| Compound | Case | Theory | Mean Bader charge of Tb [e] | Mean Bader charge of Zr [e] | Mean Bader charge of O [e] |
|---|---|---|---|---|---|
| tetragonal (P42/nmc) ZrO2 with Tb on 12.5% of the cation sites and compensating vacancies on 3.12% of the O sites | stress-free, one quasi-random Zr28Tb4O62 cell | r²SCAN+rVV10 | 2.22 | 2.69 | -1.36 |